Relaxed structures from a DFT study of Gd in place of Hf paired with a vacancy of O at the 180° domain wall on (100) in polar orthorhombic (Pca21) HfO2

They can include metastable forms and reference structures, such as a clean host or a free molecule. Learned potentials proposed many of the starting structures, and made any amorphous part.

The defect with the wall at one place (GdHf63O127, charge +1), relaxed in r2SCAN+rVV10:
191
Lattice="5.0433 5.0175 0 -5.0433 5.0175 0 -0.0796 -0.0986 41.7542" pbc="T T T"
Hf -4.943 4.918 0.188
Hf 0.1 4.918 0.188
O -2.799 5.765 0.612
O 2.244 5.765 0.611
O -1.239 3.401 1.26
O -1.239 8.418 1.26
O 1.28 3.583 1.367
O 1.28 8.601 1.367
O -0.479 0.782 1.947
O -0.479 5.8 1.947
Hf -2.41 4.882 2.449
Hf 2.633 4.882 2.449
Hf 0.063 2.558 2.789
Hf 0.064 7.576 2.788
O -3.09 6.619 3.243
O 1.953 6.619 3.243
O -1.176 3.938 3.855
O 3.867 3.938 3.854
O -3.705 3.921 3.982
O 1.339 3.921 3.982
O -0.604 1.581 4.528
O -0.604 6.599 4.528
Hf -2.448 2.559 5.046
Hf -2.448 7.576 5.046
Hf 0.074 4.886 5.392
Hf 0.074 9.903 5.392
O -3.131 5.866 5.885
O 1.912 5.866 5.885
O -1.192 3.516 6.446
O -1.192 8.533 6.445
O 1.33 3.521 6.599
O 1.33 8.539 6.599
O -0.616 0.85 7.14
O -0.616 5.868 7.14
Hf -2.455 4.894 7.656
Hf 2.588 4.894 7.656
Hf 0.062 2.562 7.997
Hf 0.062 7.579 7.997
O -3.145 6.601 8.507
O 1.898 6.601 8.507
O -1.201 3.935 9.054
O 3.843 3.934 9.052
O -3.723 3.934 9.212
O 1.32 3.934 9.213
O -0.63 1.587 9.754
O -0.63 6.604 9.753
Hf -2.466 2.565 10.264
Hf 2.578 2.565 10.264
Hf 0.053 4.896 10.605
Hf 0.053 9.915 10.604
O -3.159 5.88 11.125
O 1.884 5.88 11.123
O -1.211 3.531 11.668
O -1.211 8.55 11.661
O 1.311 3.529 11.83
O 1.311 8.546 11.825
O -0.639 0.864 12.368
O -0.641 5.88 12.366
Hf -2.476 4.905 12.873
Hf 2.568 4.905 12.872
Hf 0.043 2.572 13.215
Hf 0.043 7.588 13.21
O -3.17 6.607 13.742
O 1.877 6.611 13.738
O -1.221 3.941 14.285
O 3.825 3.937 14.266
O 1.299 3.945 14.447
O -3.743 3.951 14.435
O -0.654 1.597 14.988
O -0.649 6.604 14.98
Hf -2.488 2.572 15.477
Hf 2.563 2.574 15.479
Hf 0.032 4.902 15.83
Hf 0.037 9.928 15.818
O -3.183 5.901 16.37
O 1.861 5.887 16.351
O -1.233 3.535 16.911
O -1.218 8.567 16.857
O 1.292 8.538 17.026
O 1.3 3.524 17.067
O -0.639 0.863 17.634
O -0.67 5.893 17.607
Hf -2.513 4.908 18.089
Hf 2.558 4.896 18.079
Hf 0.052 7.586 18.415
Hf 0.013 2.605 18.458
O 1.862 6.566 18.986
O -3.232 6.555 19.077
O 3.763 3.848 19.434
O -1.232 4.056 19.529
O -3.708 3.889 19.587
O 1.283 3.959 19.68
O -0.693 1.794 20.248
O -0.584 6.659 20.319
Hf -2.51 2.589 20.686
Hf 2.589 2.592 20.713
Hf 0.041 4.904 21.035
Gd -5.01 4.951 21.036
O 1.916 5.864 21.616
O -3.038 5.976 21.795
O -1.236 3.588 22.161
O 1.29 3.533 22.251
O -1.264 8.489 22.258
O 1.361 8.514 22.325
O -0.614 5.79 23.115
O -0.613 0.846 23.208
Hf -2.516 4.886 23.372
Hf 2.566 4.905 23.352
Hf 0.063 2.67 23.573
Hf 0.118 7.567 23.648
O 2.07 6.696 24.124
O -3.376 6.579 24.477
O 1.218 4.087 24.846
O -1.308 8.716 24.833
O -1.265 3.59 24.906
O -3.811 4.072 24.886
O 0.189 6.767 25.649
Hf 2.485 2.581 26.011
Hf 2.302 7.507 25.973
Hf -0.116 4.875 26.285
Hf -0.091 9.716 26.332
O 3.192 5.819 26.622
O -2.006 5.777 26.713
O 1.196 3.448 27.333
O 1.177 8.468 27.441
O -1.338 3.526 27.515
O -1.305 8.545 27.529
O 0.62 0.893 27.829
O 0.647 5.814 28.026
Hf -2.597 4.855 28.559
Hf 2.438 4.861 28.587
Hf -0.078 2.538 28.889
Hf -0.056 7.513 28.958
O -1.904 6.569 29.366
O 3.133 6.565 29.354
O 1.19 3.904 29.935
O -3.863 3.921 29.954
O -1.332 3.886 30.102
O 3.705 3.882 30.109
O 0.618 1.523 30.576
O 0.631 6.554 30.642
Hf -2.589 2.543 31.192
Hf 2.438 2.527 31.182
Hf -0.083 4.857 31.534
Hf -0.08 9.88 31.528
O -1.916 5.837 31.995
O 3.13 5.845 31.995
O 1.173 3.48 32.543
O 1.179 8.501 32.553
O -1.344 3.498 32.713
O -1.347 8.514 32.71
O 0.606 0.836 33.234
O 0.597 5.841 33.25
Hf -2.608 4.863 33.799
Hf 2.435 4.861 33.795
Hf -0.093 2.528 34.143
Hf -0.095 7.546 34.139
O -1.935 6.578 34.614
O 3.11 6.576 34.614
O -3.881 3.91 35.162
O 1.164 3.907 35.16
O -1.357 3.905 35.318
O 3.687 3.906 35.318
O 0.583 1.554 35.868
O 0.582 6.574 35.87
Hf -2.625 2.543 36.404
Hf 2.419 2.544 36.404
Hf -0.106 4.872 36.751
Hf -0.106 9.887 36.752
O -1.951 5.842 37.228
O 3.092 5.842 37.228
O 1.151 3.502 37.778
O 1.152 8.519 37.78
O -1.376 3.491 37.91
O -1.376 8.509 37.91
O 0.535 0.809 38.514
O 0.534 5.827 38.514
Hf -2.616 4.865 39.01
Hf 2.427 4.865 39.01
Hf -0.148 2.543 39.348
Hf -0.148 7.56 39.348
O -2.084 6.649 39.811
O 2.959 6.649 39.811
O -3.832 3.836 40.396
O 1.212 3.836 40.396
O -1.31 4.029 40.501
O 3.733 4.029 40.501
O 0.229 1.654 41.151
O 0.23 6.671 41.151
Hf -2.654 2.503 41.611
Hf 2.389 2.503 41.611
